Calculated properties

crystal  symmetry  system  functional  result
CuHg2BS4  I-4  (100) surface  r²SCAN  VBM depth below vacuum 5.1 eV
monoclinic BaWN3  P21/c, #14  (10-2)-oriented surface  r²SCAN  specific surface energy 0.7 J m-2